Computed values

Sc3Ir2Ga4 in C2/m, no. 12 / DFT (r2SCAN) / shear modulus: 55.8 GPa / Young's modulus: 146 GPa / Poisson ratio: 0.31 / density: 8.65 g/cm³ / hydrostatic bulk modulus: 121 GPa / universal anisotropy index: 0.74
Tl2MgO4 in Imma, no. 74 / r2SCAN shifted to the HSE06 gap / calculated onset above band gap: 0.07 eV / onset of direct absorption at 10 per μm: 2.22 eV / direct absorption at 589 nm: 9.1 per μm / efficiency of an ideal solar cell 0.5 μm thick by direct absorption: 23.8 %
SbP4O12 in P-1, no. 2 / r2SCAN shifted to the HSE06 gap / refractive index at long wavelengths: 1.66 / electronic permittivity: 2.76 / refractive index at 589 nm: 1.69 / birefringence at long wavelengths: 0.052 / birefringence at 589 nm: 0.062 / Abbe number: 33
CuCrV4O12 in C2, no. 5 / r2SCAN+U / quadrupole coupling size (Cr): 3.63 MHz / highest NQR line (Cr): 1.83 MHz
NaCeCu2Cl8 in P-1 / hybrid DFT (HSE06) / calculated band gap: 0.81 eV
Cu2Mn3O8 in C2/m / r2SCAN+U / calculated least direct gap: 0.37 eV
Ni6Cu5Ge in Immm / DFT (r2SCAN) / volume: 11.0 Å³/atom
MgRuGa2 in P2_1/c, no. 14 / DFT (r2SCAN) / elastic constant (C11): 155 GPa / elastic constant (C12): 72.5 GPa / elastic constant (C13): 66.7 GPa / elastic constant (C22): 150 GPa / elastic constant (C23): 97.0 GPa / elastic constant (C33): 186 GPa
SrNi3Ti4O12 in Im-3 / r2SCAN+U / field gradient Vzz (Sr): 0.00 ×10²¹ V/m² / field gradient Vzz (Ni): 17.3 ×10²¹ V/m² / field gradient's asymmetry (Ni): 0.07 / quadrupole coupling size (Ni): 67.8 MHz / highest NQR line (Ni): 33.9 MHz / field gradient Vzz (Ti): 0.10 ×10²¹ V/m²
LaAgSbF in P4/nmm, no. 129, 121Sb Mössbauer spectrum / DFT (r2SCAN) / isomer shift against InSb (Sb): 1.51 mm/s / quadrupole coupling (Sb): -4.69 mm/s / field gradient Vzz (Sb): 10.7 ×10²¹ V/m² / field gradient's asymmetry (Sb): 0.00
V2GaC in R-3m / DFT (r2SCAN) / energy of formation: -0.51 eV/atom
TaAsO4 in Pc, no. 7 / DFT (r2SCAN) / nearest neighbours (As–O): 1.81 Å / nearest neighbours (Ta–O): 1.91 Å
strontium pentafluoroaluminate (SrAlF5) in P2_12_12_1, no. 19 / DFT (r2SCAN) / mean Bader basin volume (Sr): 16.4 Å³ / mean Bader basin volume (Al): 3.0 Å³ / mean Bader basin volume (F): 13.3 Å³
Zr2AgAl3 in R-3m, no. 166 / DFT (r2SCAN) / log moment slope with log volume: 0.99 / hydrostatic bulk modulus: 121 GPa
BaAu4Zn6 in P-6m2, no. 187 / DFT (r2SCAN) / unscreened plasma energy of free electrons: 5.37 eV / least unscreened plasma energy over polarisations: 4.58 eV / lowest plasmon: 10.87 eV / plasmonic quality −ε1/ε2 at 633 nm: 1.1 / sunlight absorbed by an opaque piece: 23 % / daylight through a 10 nm film: 25 %
Ti5As3 in Pnma, no. 62 / DFT (r2SCAN) / resistivity times mean free path along worst axis: 31.8 ×10⁻¹⁶ Ω m²
Ti4SnC2P in P-6m2, no. 187 / DFT (r2SCAN) / nearest neighbours (Ti–C): 2.13 Å / nearest neighbours (Ti–P): 2.50 Å / nearest neighbours (Ti–Sn): 2.96 Å
Y4TiIr5 in P4/mmm, no. 123 / DFT (r2SCAN) / states at the Fermi level per eV per atom of its element (Y 4d): 0.17 / states at the Fermi level per eV per atom of its element (Ti 3d): 0.70 / states at the Fermi level per eV per atom of its element (Ir 5d): 0.29
CaMg2In3 in P63/mmc / DFT (r2SCAN) / elastic constant (C11): 59.5 GPa / elastic constant (C12): 47.5 GPa / elastic constant (C13): 19.6 GPa / elastic constant (C33): 70.0 GPa / elastic constant (C44): 11.1 GPa
LiAgS in Cmme, no. 67 / DFT (r2SCAN) / energy above hull: 0.0 meV/atom / cohesive energy: 3.29 eV/atom / density: 4.27 g/cm³
Ba5AlMo2O11 in Pnma, no. 62 / r2SCAN+U / electron mass (along c): 16 m_e
BaCa2MnSe4 in Cmcm, no. 63 / hybrid DFT (HSE06) / calculated band gap: 2.54 eV
MgZn2Al2 in I4/mmm / DFT (r2SCAN) / permittivity at 633 nm (ε1): 2.0 / permittivity at 633 nm (ε2): 60
NaAcOsO6 in P312, no. 149 / DFT (r2SCAN) / volume: 14.9 Å³/atom